Relaxed structures from a DFT study of an O vacancy near the interface of HfO2/SiO2 on Si(001) (model 2)

They can include metastable forms and reference structures, such as a clean host or a free molecule. Learned potentials proposed many of the starting structures, and made any amorphous part.

A periodic cell (H4Hf33O129Si122, charge +2), relaxed in r2SCAN:
288
Lattice="10.8885 0 0 0 10.8885 0 -0.2638 -0.329 39.0348" pbc="T T T"
O 7.964 8.022 0.138
O 2.775 8.062 0.235
O 2.61 2.611 0.383
Si 9.052 9.197 0.51
Si 7.338 1.557 0.637
Si 1.673 6.897 0.569
Si 6.848 6.916 0.605
Si 3.874 9.191 0.698
Si 3.739 3.731 0.781
Si 1.521 1.518 0.919
Si 9.038 3.305 0.939
Si 10.807 8.045 1.704
Si 5.474 2.531 1.823
Si 8.096 5.292 1.826
Si 2.691 10.722 2.007
Si 2.64 5.333 2.071
Si 5.399 8.044 2.062
Si 8.133 10.737 2.051
Si 10.821 2.563 2.269
Si 9.507 6.665 3.183
Si 4.108 1.211 3.291
Si 6.767 3.905 3.258
Si 1.246 9.342 3.252
Si 4.059 6.642 3.389
Si 6.721 9.433 3.4
Si 9.502 1.095 3.496
Si 1.277 4.04 3.47
Si 8.14 8.007 4.629
Si 2.714 2.585 4.666
Si 8.101 2.557 4.696
Si 5.428 5.26 4.692
Si 10.775 5.382 4.736
Si 2.636 8.017 4.66
Si -0.004 10.643 4.771
Si 5.366 10.767 4.756
Si 1.356 1.201 6.033
Si 6.781 6.648 6.017
Si 3.984 9.375 6.049
Si 6.741 1.232 6.084
Si 4.054 3.925 6.066
Si 9.447 3.945 6.05
Si 1.296 6.693 6.069
Si 9.473 9.323 6.083
Si -0.038 2.567 7.37
Si 2.665 5.306 7.399
Si 8.1 5.297 7.422
Si 5.377 7.998 7.373
Si 2.662 10.737 7.437
Si 8.105 10.73 7.408
Si 5.402 2.583 7.454
Si 10.834 8.004 7.464
Si 9.479 1.218 8.744
Si 1.304 3.933 8.747
Si 6.736 9.351 8.746
Si 4.037 1.203 8.77
Si 6.757 3.958 8.808
Si 9.462 6.636 8.788
Si 4.019 6.663 8.775
Si 1.294 9.382 8.802
Si 2.679 2.581 10.1
Si 8.161 2.602 10.141
Si 10.813 5.266 10.131
Si 8.093 8.001 10.134
Si 5.386 10.713 10.111
Si 10.779 10.717 10.132
Si 5.375 5.311 10.157
Si 2.662 8.025 10.166
Si 1.284 1.212 11.386
Si 6.781 1.191 11.404
Si 4.031 3.922 11.493
Si 1.25 6.643 11.475
Si 6.745 6.663 11.521
Si 4.04 9.393 11.523
Si 9.416 9.359 11.524
Si 9.495 3.956 11.576
Si 2.604 -0.096 12.789
Si 0.036 2.534 12.842
Si 5.456 2.519 12.781
Si 2.622 5.292 12.812
Si 8.067 5.313 12.947
Si 10.757 7.964 12.883
Si 5.433 8.056 12.904
Si 8.052 10.761 12.865
Si 9.508 1.197 14.142
Si 3.983 1.276 14.109
Si 4.017 6.643 14.124
Si 1.273 9.385 14.114
Si 1.393 3.865 14.246
Si 6.738 3.836 14.255
Si 6.678 9.506 14.341
Si 9.357 6.711 14.377
Si 4.981 4.924 15.355
Si 10.549 4.94 15.404
Si 2.809 8.185 15.403
Si 3.409 3.144 15.465
Si 10.667 10.557 15.479
Si 8.378 2.669 15.569
Si 4.881 10.564 15.581
Si 8.289 8.483 15.733
O 9.43 3.869 15.91
O 3.881 9.312 15.916
O 9.544 9.486 16.033
H 0.43 0.304 16.654
O 0.471 5.341 16.726
O 2.067 7.494 16.663
H 5.294 5.274 16.769
O 8.027 1.898 16.95
O 5.041 0.432 17.013
O 3.794 2.738 17.024
O 7.552 8.335 17.193
Si 1.181 6.49 17.56
Si 4.638 1.707 17.955
O -0.013 7.345 18.218
Si 7.594 1.467 18.465
O 7.536 10.72 18.504
O 6.077 2.091 18.626
O 2.14 5.65 18.555
Si 7.568 9.11 18.637
O 3.873 7.47 19.102
O 3.569 1.507 19.175
O 8.902 8.643 19.421
O 4.194 9.994 19.43
O 8.649 2.036 19.547
O 6.325 8.523 19.521
Si 10.33 7.903 19.628
Si 3.072 6.207 19.739
Si 4.753 8.562 19.908
Si 3.623 0.343 20.272
O 4.19 5.185 20.252
O 0.581 8.771 20.301
O 10.458 3.819 20.57
O 9.938 6.601 20.579
Si 9.645 2.411 20.814
O 6.793 5.799 20.783
O 2.019 6.573 20.941
O 2.211 -0.123 20.96
O 10.724 1.161 20.998
Si 5.423 5.12 21.297
O 4.556 0.713 21.521
O 4.253 8.387 21.458
O 5.567 3.567 21.678
Hf 8.255 6.699 21.744
O 6.964 10.478 21.711
Hf 0.247 5.248 21.839
Hf 1.941 8.521 21.755
Si 0.999 0.549 21.931
O 8.76 2.459 22.181
O 9.103 8.646 22.22
Si 5.688 0.237 22.529
O 6.823 7.974 22.658
Si 7.707 9.375 22.658
O 0.652 10.023 22.7
O 5.079 5.77 22.804
O 1.659 1.581 22.936
O 9.206 5.438 22.851
O 0.557 7.372 22.993
O 0.003 3.705 23.058
O 2.035 5.034 23.143
O 6.096 1.505 23.466
Hf 5.404 3.525 23.617
Hf 4.917 7.722 23.635
O 2.914 8.208 23.558
O 5.402 10.002 23.7
Hf 9.117 3.339 23.921
Hf 10.345 8.882 24.046
O 8.168 10.088 24.038
Hf 1.625 3.195 24.124
O 3.684 2.776 24.306
O 7.194 3.994 24.279
Hf 1.945 6.571 24.488
O 8.928 7.738 24.991
Hf 6.691 0.368 25.222
O -0.128 2.419 25.208
O 3.809 6.526 25.178
O 8.261 1.86 25.263
O 6.14 7.485 25.292
O 0.627 5.234 25.357
O 0.08 10.269 25.419
O 0.638 7.84 25.639
O 5.208 4.322 25.861
O 9.09 4.476 25.927
O 2.051 3.352 26.142
Hf 9.945 6.34 26.122
O 5.832 1.906 26.17
Hf 9.799 0.833 26.268
Hf 3.909 2.668 26.409
Hf 7.168 3.569 26.394
O 5.715 9.992 26.44
Hf 7.465 8.538 26.474
O 8.213 10.461 26.528
Hf 5.155 6.237 26.742
Hf 0.218 3.714 27.013
Hf 1.199 9.438 27.143
O 3.294 0.868 27.18
O 3.076 8.707 27.276
O 6.837 5.205 27.53
O 8.928 7.53 27.497
O 9.709 2.325 27.669
O 0.03 0.04 27.884
O -0.178 5.56 27.872
O 6.211 7.732 27.856
Hf 4.5 10.053 28.12
O 3.797 6.085 28.226
O 7.235 2.772 28.309
O 3.842 3.36 28.322
O 1.097 2.683 28.502
O 0.733 8.053 28.502
Hf 2.808 1.701 29.119
O 6.445 10.05 29.087
Hf 2.71 7.589 29.215
O 2.34 10.216 29.172
Hf 9.905 7.113 29.287
O 4.613 0.805 29.367
Hf 10.453 1.37 29.413
Hf 6.583 1.241 29.545
Hf 7.142 4.465 29.516
O 8.584 0.701 29.614
O 8.845 5.427 29.745
O 4.392 8.553 29.652
Hf 6.344 8.057 29.899
Hf 4.084 4.65 29.971
O 5.868 5.964 29.987
O 8.486 8.364 30.096
O 5.64 3.142 30.26
O 1.39 1.228 30.492
O 2.663 5.933 30.493
O 2.876 3.158 30.793
O 10.464 10.385 30.798
O 10.437 2.869 30.986
O -0.195 6.437 31.007
O 1.844 8.186 31.03
Hf 1.596 10.152 31.123
Hf 8.481 10.252 31.205
O 7.812 3.798 31.388
O 6.986 1.078 31.486
Hf 9.65 4.721 31.562
O 6.704 9.18 31.666
Hf 1.323 2.724 31.957
O 4.893 4.66 32.142
O 3.303 10.383 32.087
Hf 1.53 6.515 32.216
Hf 6.125 2.823 32.307
O 0.758 4.571 32.492
O 5.366 7.346 32.544
O 1.069 0.755 32.889
O 4.706 1.544 32.953
Si 4.705 5.95 33.129
Si 6.141 8.667 33.102
O 8.796 10.323 33.2
Si 4.168 0.078 33.3
O 8.96 5.428 33.27
O 3.146 6.219 33.35
O 0.568 7.603 33.575
O 5.231 9.828 33.775
O 7.385 8.35 34.111
O 6.579 3.31 34.173
Si 1.657 0.939 34.375
O 1.574 2.631 34.389
O 5.564 5.738 34.479
Si 8.501 9.483 34.541
O 3.112 0.321 34.6
Si 9.195 5.194 34.828
O 10.137 3.845 34.991
Si 0.017 7.663 35.068
Si 6.381 4.533 35.177
O 9.901 8.941 35.2
Si 0.758 3.607 35.461
O 10.007 6.392 35.523
O 1.607 4.919 35.737
O 7.845 5.006 35.691
O 7.781 10.278 35.795
O 1.305 7.567 36.102
O 5.483 4.239 36.501
Si 1.919 6.189 36.71
O 9.348 1.107 36.835
O 0.672 2.693 36.817
O 3.537 6.19 36.899
Si 8.262 -0.067 37.215
Si 4.669 5.19 37.508
Si 10.506 1.829 37.63
O 7.089 0.652 38.113
O 1.161 5.88 38.14
O 9.004 9.703 38.149
O 5.739 6.076 38.357
H 9.667 2.938 38.486
O 3.902 4.14 38.457
H 4.239 9.456 38.526
O 0.351 0.813 38.624

A periodic cell (H4Hf33O129Si122, charge +2), relaxed in r2SCAN:
288
Lattice="10.8885 0 0 0 10.8885 0 -0.2638 -0.329 39.0348" pbc="T T T"
O 8.002 8.021 0.15
O 2.789 8.07 0.237
O 2.734 2.588 0.276
Si 1.643 1.405 0.528
Si 7.456 1.669 0.544
Si 1.692 6.897 0.525
Si 9.082 9.203 0.481
Si 9.049 3.485 0.635
Si 6.881 6.912 0.584
Si 3.783 3.741 0.728
Si 3.901 9.197 0.657
Si 10.822 8.038 1.699
Si 5.524 2.534 1.778
Si 10.839 2.519 1.835
Si 8.076 5.264 1.836
Si 2.711 10.745 1.938
Si 2.645 5.32 2.033
Si 5.413 8.046 2.026
Si 8.135 10.782 1.982
Si 9.498 6.654 3.138
Si 4.129 1.219 3.216
Si 6.74 3.938 3.244
Si 1.268 9.368 3.188
Si 9.573 1.172 3.302
Si 1.24 3.926 3.262
Si 4.059 6.645 3.34
Si 6.745 9.449 3.328
Si 2.703 2.577 4.581
Si 8.142 2.572 4.603
Si 10.795 5.31 4.62
Si 2.64 8.031 4.614
Si 8.152 8.013 4.588
Si 5.406 5.261 4.675
Si -0.009 10.695 4.67
Si 5.381 10.773 4.7
Si 1.359 1.205 5.968
Si 6.777 1.239 5.999
Si 4.023 3.924 6.008
Si 9.461 3.942 5.988
Si 1.294 6.656 5.971
Si 6.778 6.657 5.97
Si 3.999 9.381 5.996
Si 9.486 9.356 6.001
Si -0.03 2.567 7.329
Si 5.385 8.005 7.342
Si 5.41 2.583 7.383
Si 2.657 5.304 7.361
Si 8.109 5.3 7.37
Si -0.05 7.997 7.379
Si 2.666 10.74 7.387
Si 8.115 10.736 7.363
Si 4.047 1.206 8.714
Si 9.484 1.221 8.702
Si 1.3 3.935 8.71
Si 6.76 3.956 8.749
Si 9.466 6.646 8.731
Si 4.019 6.662 8.73
Si 1.3 9.368 8.737
Si 6.744 9.359 8.705
Si 2.688 2.581 10.065
Si 8.16 2.602 10.106
Si 5.381 5.309 10.118
Si 10.81 5.274 10.096
Si 2.662 8.023 10.131
Si 8.097 8.004 10.103
Si 5.39 10.718 10.078
Si 10.788 10.71 10.09
Si 1.29 1.209 11.35
Si 6.782 1.194 11.376
Si 1.25 6.644 11.445
Si 4.038 3.923 11.46
Si 9.492 3.961 11.541
Si 6.746 6.661 11.49
Si 4.042 9.393 11.486
Si 9.421 9.363 11.49
Si 2.609 -0.098 12.768
Si 0.036 2.533 12.815
Si 5.461 2.521 12.766
Si 2.624 5.29 12.788
Si 8.053 10.763 12.846
Si 8.069 5.314 12.931
Si 10.757 7.964 12.863
Si 5.427 8.054 12.884
Si 9.507 1.2 14.124
Si 3.988 1.274 14.091
Si 4.011 6.639 14.111
Si 1.274 9.383 14.092
Si 6.745 3.836 14.245
Si 1.401 3.859 14.221
Si 6.677 9.503 14.32
Si 9.359 6.714 14.36
Si 4.984 4.923 15.345
Si 10.564 4.946 15.396
Si 2.797 8.18 15.406
Si 3.416 3.136 15.463
Si 10.671 10.558 15.46
Si 8.387 2.669 15.578
Si 4.879 10.562 15.579
Si 8.285 8.488 15.737
O 9.445 3.871 15.89
O 3.88 9.307 15.89
O 9.546 9.488 16.007
H 0.438 0.307 16.632
O 0.495 5.354 16.705
O 2.048 7.514 16.669
H 5.298 5.281 16.755
O 5.03 0.427 17.007
O 8.048 1.907 16.962
O 3.791 2.723 17.016
O 7.548 8.352 17.189
Si 1.182 6.493 17.582
Si 4.634 1.699 17.966
O -0.023 7.318 18.248
Si 7.601 1.472 18.484
O 7.535 10.725 18.502
O 6.079 2.092 18.612
O 2.154 5.654 18.559
Si 7.561 9.114 18.653
O 3.861 7.476 19.117
O 3.572 1.509 19.188
O 8.901 8.646 19.415
O 4.182 10.004 19.443
O 6.309 8.531 19.519
O 8.642 2.04 19.573
Si 10.318 7.891 19.662
Si 3.066 6.213 19.768
Si 4.737 8.571 19.929
Si 3.61 0.346 20.298
O 4.188 5.199 20.284
O 0.571 8.765 20.32
O 10.442 3.824 20.606
O 9.911 6.6 20.616
O 6.78 5.794 20.843
Si 9.63 2.419 20.86
O 2.193 -0.106 20.98
O 10.704 1.165 21.04
O 2.001 6.57 20.958
Si 5.402 5.127 21.357
O 4.548 0.709 21.544
O 4.236 8.398 21.475
O 5.523 3.573 21.737
O 6.943 10.466 21.739
Hf 8.243 6.694 21.808
Hf 1.922 8.516 21.795
Hf 0.233 5.244 21.897
Si 0.986 0.554 21.971
O 8.734 2.47 22.216
O 9.09 8.642 22.245
Si 5.671 0.229 22.564
O 6.812 7.975 22.709
Si 7.7 9.376 22.693
O 0.644 10.021 22.73
O 9.203 5.438 22.909
O 5.053 5.788 22.852
O 1.643 1.582 22.979
O 0.545 7.371 23.024
O -0.015 3.688 23.097
O 2.013 5.032 23.182
O 6.08 1.496 23.499
O 2.905 8.202 23.586
Hf 5.379 3.501 23.68
Hf 4.908 7.722 23.695
O 5.386 9.997 23.737
Hf 9.1 3.333 23.976
Hf 10.33 8.889 24.102
O 8.171 10.105 24.059
Hf 1.605 3.195 24.182
O 7.174 3.989 24.319
O 3.655 2.763 24.366
Hf 1.928 6.574 24.533
O 8.915 7.746 25.036
O 3.791 6.534 25.227
Hf 6.678 0.36 25.266
O 8.243 1.857 25.311
O -0.147 2.418 25.261
O 0.616 5.225 25.394
O 6.126 7.484 25.35
O 0.067 10.272 25.472
O 0.624 7.84 25.672
O 5.181 4.315 25.912
O 9.07 4.478 25.965
O 5.808 1.904 26.19
O 2.03 3.342 26.202
Hf 9.934 6.338 26.165
Hf 9.78 0.833 26.329
Hf 7.144 3.574 26.441
Hf 3.879 2.641 26.482
Hf 7.434 8.529 26.55
O 5.699 9.991 26.489
O 8.196 10.45 26.563
Hf 5.127 6.228 26.804
Hf 0.205 3.704 27.08
O 3.264 0.842 27.233
Hf 1.188 9.456 27.217
O 3.058 8.699 27.343
O 8.906 7.512 27.544
O 6.819 5.209 27.575
O 9.693 2.328 27.727
O 0.002 0.043 27.939
O -0.183 5.557 27.911
O 6.17 7.732 27.923
Hf 4.487 10.037 28.178
O 7.201 2.772 28.345
O 3.768 6.065 28.273
O 3.812 3.328 28.388
O 0.708 8.052 28.547
O 1.08 2.661 28.574
O 6.433 10.037 29.144
Hf 2.773 1.66 29.21
O 2.303 10.234 29.239
Hf 9.883 7.098 29.338
Hf 2.684 7.576 29.266
O 4.597 0.793 29.409
Hf 10.435 1.363 29.493
O 8.558 0.706 29.641
Hf 6.559 1.239 29.586
Hf 7.123 4.459 29.57
O 4.36 8.546 29.713
O 8.843 5.397 29.776
Hf 4.051 4.608 30.036
O 5.842 5.946 30.035
Hf 6.301 8.035 29.984
O 8.445 8.33 30.152
O 5.623 3.125 30.311
O 2.642 5.915 30.536
O 1.362 1.205 30.599
O 10.43 10.374 30.814
O 2.859 3.119 30.877
O -0.205 6.422 31.045
O 10.41 2.826 31.086
O 1.833 8.179 31.074
Hf 1.549 10.139 31.239
Hf 8.445 10.242 31.216
O 7.792 3.8 31.434
O 6.966 1.075 31.524
Hf 9.646 4.696 31.606
O 6.663 9.213 31.713
Hf 1.306 2.671 32.084
O 3.271 10.422 32.147
O 4.876 4.648 32.186
Hf 1.527 6.488 32.251
Hf 6.101 2.797 32.359
O 0.76 4.558 32.522
O 5.386 7.346 32.55
O 0.984 0.693 33.055
O 4.706 1.534 33.066
Si 6.112 8.689 33.15
Si 4.713 5.957 33.153
O 8.804 10.325 33.192
O 8.982 5.421 33.314
Si 4.103 0.086 33.403
O 3.16 6.248 33.384
O 0.568 7.625 33.577
O 5.164 9.805 33.839
O 6.62 3.319 34.196
O 7.369 8.392 34.153
O 1.584 2.649 34.368
O 5.596 5.755 34.489
Si 8.513 9.51 34.544
Si 1.556 0.92 34.566
O 3.039 0.292 34.678
Si 9.233 5.199 34.874
O 10.188 3.873 35.051
Si 0.028 7.688 35.071
Si 6.42 4.55 35.184
O 9.921 8.97 35.203
Si 0.823 3.628 35.489
O 10.027 6.424 35.552
O 1.66 4.967 35.704
O 7.871 5.027 35.724
O 7.861 10.353 35.794
O 1.33 7.615 36.094
O 5.5 4.256 36.497
Si 0.437 1.104 36.724
Si 1.955 6.231 36.672
O 9.716 0.965 36.833
O 0.802 2.701 36.828
O 3.572 6.252 36.884
Si 8.478 -0.021 37.176
Si 4.707 5.247 37.473
O 7.311 0.753 38.04
O 1.027 0.431 38.105
O 1.189 5.904 38.101
O 9.091 9.676 38.133
H 9.145 3.517 38.274
O 5.79 6.129 38.309
O 3.95 4.23 38.465
H 4.265 9.439 38.475

A periodic cell (H4Hf33O129Si122, charge +1, net moment 1 μB), relaxed in r2SCAN:
288
Lattice="10.8885 0 0 0 10.8885 0 -0.2638 -0.329 39.0348" pbc="T T T"
O 7.974 8.031 0.209
O 2.754 8.074 0.288
O 2.638 2.641 0.396
Si 9.057 9.203 0.611
Si 7.352 1.607 0.695
Si 1.669 6.907 0.679
Si 6.86 6.928 0.699
Si 1.548 1.501 0.845
Si 3.846 9.21 0.768
Si 8.93 3.399 0.925
Si 3.756 3.735 0.876
Si 10.79 8.041 1.794
Si 5.466 2.523 1.902
Si 8.026 5.287 1.951
Si 10.775 2.577 2.115
Si 2.637 5.336 2.148
Si 5.376 8.061 2.11
Si 2.666 10.75 2.06
Si 8.109 10.761 2.1
Si 9.469 6.663 3.255
Si 1.227 9.364 3.309
Si 4.085 1.218 3.353
Si 6.7 3.933 3.353
Si 1.221 3.992 3.445
Si 6.703 9.448 3.446
Si 9.51 1.154 3.472
Si 4.043 6.662 3.456
Si 2.671 2.591 4.693
Si 8.092 2.578 4.711
Si 2.614 8.037 4.706
Si 8.113 8.021 4.679
Si 5.372 5.27 4.774
Si 10.759 5.354 4.753
Si 10.848 10.683 4.788
Si 5.347 10.772 4.803
Si 1.328 1.209 6.069
Si 6.736 1.248 6.106
Si 3.994 3.933 6.117
Si 9.426 3.947 6.088
Si 1.272 6.685 6.088
Si 6.752 6.659 6.066
Si 3.966 9.384 6.098
Si 9.448 9.351 6.111
Si 10.828 2.575 7.404
Si 2.627 5.316 7.443
Si 5.357 8.008 7.415
Si 8.082 10.745 7.44
Si 5.381 2.593 7.468
Si 8.081 5.306 7.45
Si 10.814 8.013 7.47
Si 2.64 10.749 7.468
Si 4.021 1.215 8.794
Si 9.458 1.227 8.778
Si 1.274 3.941 8.787
Si 6.733 3.966 8.832
Si 9.446 6.65 8.806
Si 3.995 6.67 8.809
Si 1.272 9.385 8.823
Si 6.717 9.364 8.78
Si 2.663 2.591 10.118
Si 8.082 8.011 10.147
Si 5.366 10.726 10.132
Si 10.76 10.721 10.149
Si 8.141 2.615 10.161
Si 5.354 5.317 10.178
Si 10.787 5.281 10.154
Si 2.643 8.037 10.188
Si 1.269 1.216 11.403
Si 6.766 1.201 11.424
Si 4.012 3.927 11.518
Si 1.233 6.652 11.496
Si 6.736 6.67 11.53
Si 4.023 9.406 11.546
Si 9.403 9.362 11.546
Si 9.476 3.968 11.6
Si 2.586 -0.087 12.801
Si 0.025 2.546 12.844
Si 5.441 2.525 12.791
Si 2.605 5.301 12.824
Si 10.746 7.972 12.899
Si 5.43 8.067 12.899
Si 8.041 10.769 12.87
Si 8.048 5.323 12.957
Si 9.498 1.206 14.145
Si 3.967 1.286 14.126
Si 4.016 6.656 14.117
Si 1.26 9.391 14.138
Si 6.719 3.845 14.266
Si 1.366 3.884 14.265
Si 9.344 6.716 14.391
Si 6.67 9.514 14.351
Si 4.958 4.932 15.354
Si 10.523 4.947 15.41
Si 2.824 8.199 15.384
Si 8.366 2.682 15.548
Si 3.384 3.156 15.454
Si 10.647 10.567 15.483
Si 4.879 10.572 15.567
Si 8.283 8.488 15.716
O 9.411 3.875 15.945
O 3.879 9.325 15.947
O 9.524 9.501 16.067
H 0.403 0.314 16.667
O 2.123 7.464 16.662
H 5.257 5.277 16.775
O 0.418 5.353 16.764
O 8.018 1.896 16.941
O 5.06 0.431 17.022
O 3.788 2.753 17.03
O 7.559 8.33 17.206
Si 1.188 6.5 17.526
Si 4.644 1.718 17.924
O 0.033 7.422 18.188
Si 7.587 1.476 18.44
O 7.557 10.726 18.539
O 6.074 2.093 18.64
O 2.107 5.656 18.573
Si 7.581 9.116 18.623
O 3.911 7.442 19.116
O 3.58 1.506 19.167
O 4.199 9.974 19.436
O 8.643 2.056 19.537
O 6.353 8.533 19.549
O 8.893 8.62 19.458
Si 10.359 7.935 19.59
Si 3.073 6.195 19.724
Si 4.78 8.552 19.903
Si 3.646 0.345 20.248
O 4.159 5.148 20.267
O 0.584 8.799 20.318
O 9.989 6.612 20.532
O 10.494 3.801 20.575
O 6.77 5.829 20.724
Si 9.657 2.397 20.775
O 10.726 1.136 20.95
O 2.037 6.594 20.943
O 2.235 -0.129 20.952
Si 5.43 5.115 21.26
O 4.565 0.718 21.514
O 4.278 8.382 21.464
Hf 8.256 6.751 21.622
O 5.628 3.574 21.665
Hf 1.975 8.535 21.725
O 6.989 10.516 21.732
Hf 0.246 5.276 21.783
Si 1.008 0.551 21.884
O 8.804 2.441 22.171
O 9.121 8.685 22.225
Si 5.695 0.262 22.526
O 6.835 7.991 22.623
O 9.152 5.475 22.748
Si 7.714 9.391 22.662
O 0.679 10.046 22.7
O 5.099 5.76 22.785
O 1.646 1.625 22.863
O 0.574 7.38 22.984
O -0.014 3.813 23.094
O 2.067 5.048 23.124
O 6.084 1.526 23.483
O 2.931 8.217 23.548
Hf 5.417 3.575 23.599
Hf 4.934 7.727 23.596
O 5.404 10.02 23.695
Hf 9.102 3.352 23.887
Hf 10.379 8.877 23.998
Hf 1.634 3.208 24.067
O 8.137 10.073 24.075
O 3.701 2.801 24.271
O 7.197 3.995 24.316
Hf 1.977 6.579 24.463
O 8.949 7.741 24.945
O -0.137 2.415 25.148
Hf 6.666 0.362 25.218
O 8.25 1.854 25.239
O 3.841 6.522 25.16
O 6.17 7.474 25.259
O 0.664 5.265 25.363
O 0.086 10.273 25.405
O 0.658 7.859 25.628
O 5.23 4.299 25.869
O 9.117 4.491 25.901
O 2.039 3.327 26.085
Hf 9.956 6.37 26.079
Hf 9.796 0.827 26.203
O 5.838 1.88 26.231
Hf 3.905 2.661 26.371
Hf 7.196 3.503 26.426
Hf 7.494 8.545 26.423
O 5.712 9.965 26.43
O 8.209 10.484 26.545
Hf 5.205 6.224 26.707
Hf 0.215 3.758 26.92
O 3.217 0.857 27.109
Hf 1.18 9.458 27.12
O 3.046 8.754 27.264
O 8.98 7.57 27.444
O 6.855 5.147 27.542
O 9.65 2.38 27.571
O -0.179 5.578 27.847
O 6.3 7.701 27.827
O -0.023 0.082 27.896
Hf 4.495 10.084 28.107
O 3.829 6.085 28.176
O 3.767 3.352 28.256
O 7.285 2.706 28.404
O 1.043 2.768 28.46
O 0.759 8.085 28.5
Hf 2.703 1.655 29.029
O 6.414 10.072 29.101
Hf 9.94 7.085 29.241
Hf 2.72 7.571 29.186
O 2.424 10.306 29.202
O 4.599 0.892 29.274
Hf 10.322 1.553 29.3
Hf 7.117 4.467 29.523
O 4.414 8.544 29.575
Hf 6.553 1.188 29.674
O 8.828 5.43 29.747
Hf 4.047 4.645 29.883
Hf 6.366 8.066 29.869
O 8.651 0.647 30.014
O 5.849 5.988 29.972
O 8.501 8.319 30.011
O 5.581 3.213 30.213
O 1.157 1.172 30.365
O 2.588 5.883 30.405
O 2.85 3.078 30.682
O 10.325 2.971 30.867
O 10.661 6.531 31.014
O 1.987 8.191 31.011
O 10.668 9.843 31.165
Hf 1.743 10.18 31.172
Hf 8.752 9.982 31.337
O 7.717 3.848 31.463
O 6.545 1.152 31.62
Hf 9.634 4.811 31.575
O 6.845 9.067 31.702
Hf 1.254 2.792 31.779
O 4.802 4.689 32.123
Hf 1.543 6.566 32.208
O 3.498 10.077 32.164
Hf 6.063 2.961 32.296
O 0.735 4.623 32.366
O 5.394 7.344 32.643
O 1.54 0.987 32.776
O 4.191 1.523 33.152
Si 4.7 5.948 33.178
Si 6.299 8.587 33.163
O 8.982 5.389 33.311
O 8.813 10.27 33.314
Si 4.224 -0.194 33.434
O 3.141 6.247 33.361
O 0.536 7.466 33.623
Si 2.654 1.434 33.893
O 5.491 9.832 33.861
O 2.061 2.944 34.13
O 6.382 3.16 34.22
O 7.507 8.253 34.187
O 5.621 5.638 34.465
O 3.127 0.099 34.687
Si 8.573 9.429 34.684
O 10.362 3.761 34.836
Si 9.297 5.037 34.845
Si 0.039 7.536 35.148
Si 6.384 4.417 35.226
Si 0.982 3.455 35.336
O 9.968 8.839 35.283
O 7.928 4.711 35.63
O 10.014 6.263 35.584
O 7.863 10.231 35.908
O 1.648 4.742 35.968
O 1.345 7.419 36.124
O 0.954 2.077 36.184
O 5.514 4.237 36.565
Si 1.948 6.088 36.844
O 9.461 1.074 36.909
O 3.57 6.146 36.964
Si 8.357 -0.045 37.328
Si -0.056 1.726 37.431
Si 4.723 5.187 37.61
H 10.569 3.034 38.055
O 7.144 0.666 38.164
O 9.065 9.699 38.249
O 1.169 5.859 38.253
O 0.656 0.681 38.439
O 5.805 6.093 38.394
O 3.978 4.139 38.556
H 4.208 9.468 38.589
